Computed values

According to r²SCAN, the neutral point defect Ni_Fe in Fe1 Ni2 Pd1 (space group P4/mmm, #123) (supercell size: 32 atoms) has an avg. 1NN radial relaxation around the defect (+ outward, − inward) of 0.001 angstrom and a largest displacement of a host atom of 0.010 angstrom.